First-principles data

monoclinic ZrO2 [P21/c], Cl on O's site next to interstitial O, charge +1, on the O site with 3 Zr at 2.05 to 2.16 Å by DFT (r2SCAN) -> Bader charge on a single O atom at 1.4 Å from the defect centre -0.71 e, Bader charge on a single Zr atom at 2.0 Å from the defect centre 2.63 e, Bader charge on a single Zr atom at 2.3 Å from the defect centre 2.61 e, Bader charge on a single O atom at 2.3 Å from the defect centre -1.35 e, Bader charge on a single O atom at 2.6 Å from the defect centre -0.72 e, Bader charge on a single Zr atom at 2.7 Å from the defect centre 2.60 e
monoclinic HfO$_{2}$ [P2$_{1}$/c], interstitial Ir (Ir$_{i}$), charge -1, atom: O with 1 Ir at 2.00 Å and 3 Hf at 2.13 to 2.21 Å, 2.0 Å from the defect by DFT (r2SCAN) -> O Bader charge q (ground state) -1.17 e, shift in the QTAIM atomic charge of O from its value in the defect-free crystal 0.12 e
hydroxylated α-Al2O3(0001), with 15.3 bridging OH per nm², surface O atom (bonded to H and 2 Al, and to Zr of the adsorbate; donating 2 H bonds to O; level with the adsorbate-free surface's top heavy atom; one of 3 alike) beside intact adsorbed ZrI4, coverage 0.73 per nm² by r²SCAN on r²SCAN+rVV10 geometries -> ground-state QTAIM charge of O -1.48 e, final-state partial charge on O from Bader analysis, including the charge of the core hole -0.95 e, highest minus lowest initial-state O 1s core-level shift (CLS) among like atoms 0.18 eV
sinoite (N$_{2}$OSi$_{2}$), vacancy–C defect pair (Vac$_{O}$–C$_{N}$), charge -1 by DFT (r2SCAN) -> Bader charge on a single O atom at 4.0 Å from the defect centre -1.64 e
α-cristobalite SiO$_{2}$ (101) with silanol number α$_{OH}$ = 4.9 nm⁻² (single silanols), surface O atom (bonded to Si, and to Hf of the adsorbate; 0.4 Å below the adsorbate-free surface's top heavy atom) beside the adsorbed product of the step Hf-O-H* + Zr(NMe2)4 → Hf-O-Zr(NMe2)3* + HNMe2 (earlier: HfCl4 binds at O-H and loses Cl as HCl, then H2O replaces the grafted group's Cl with OH, releasing HCl (three times)), coverage 0.61 per nm² by r²SCAN on r²SCAN+rVV10 geometries (remark: the product may have lower forms) -> ground-state QTAIM charge of O -1.47 e, final-state partial charge on O from Bader analysis, including the charge of the core hole -0.83 e
bixbyite In$_{2}$O$_{3}$ [Ia$\bar{3}$], Si–Si defect pair (Si$_{In}$–Si$_{In}$), charge +2, on the In site with 6 O at 2.13 to 2.23 Å, atom: O with 1 Si at 1.69 Å and 2 In at 2.35 to 2.48 Å, 1.7 Å from the defect by DFT (r2SCAN) -> O Bader charge q (ground state) -1.49 e, shift in the QTAIM atomic charge of O from its value in the defect-free crystal -0.20 e
bare a-InGaZnO$_{4}$, surface O atom (bonded to 2 Zn, and to C of the adsorbate; 0.8 Å below the adsorbate-free surface's top heavy atom) beside intact adsorbed hexafluorobutadiene, coverage 0.86 per nm² by r²SCAN on r²SCAN+rVV10 geometries (remark: one small patch, and a learned potential made the glass; a bond of the surface opens) -> ground-state QTAIM charge of O -1.22 e, final-state partial charge on O from Bader analysis, including the charge of the core hole -0.73 e
A-La$_{2}$O$_{3}$, Zn replacing La (Zn$_{La}$), charge -1 by DFT (r2SCAN) -> O QTAIM charge (single atom, 4.6 Å from the defect centre, higher-valued of 2 site types there) -1.37 e
(2×1)-reconstructed Si(100) surface with one Si–OH and one Si–H per dimer, all Si–OH on the same side of the row, O atom (in CO2; bonded to C) of reacted CO2 (inserted into a surface Si-Si bond), coverage 0.85 per nm² by r²SCAN on r²SCAN+rVV10 geometries (remark: other products may be lower) -> ground-state QTAIM charge of O -1.19 e
clean (100) surface of MgO, surface O atom (bonded to 4 Mg, and to Zr of the adsorbate; 0.4 Å above the adsorbate-free surface's top heavy atom) beside intact adsorbed Zr(NEtMe)4, coverage 0.71 per nm² by r²SCAN on r²SCAN+rVV10 geometries -> ground-state QTAIM charge of O -1.62 e, final-state partial charge on O from Bader analysis, including the charge of the core hole -0.95 e
B4 OZn, Pb replacing Zn (Pb$_{Zn}$), charge +2, atom: O with 3 Zn at 2.04 to 2.07 Å and 1 Pb at 2.09 Å, 2.1 Å from the defect by DFT (r2SCAN) -> O Bader charge q (ground state) -1.16 e
anatase (O$_{2}$Ti), vacancy–Al defect pair (Vac$_{O}$–Al$_{Ti}$), charge +1, atom: O with 1 Al at 1.85 Å and 2 Ti at 1.92 Å, 1.9 Å from the defect by DFT (r2SCAN) (remark: HSE06 may give another structure) -> O Bader charge q (ground state) -1.29 e, shift in the QTAIM atomic charge of O from its value in the defect-free crystal -0.13 e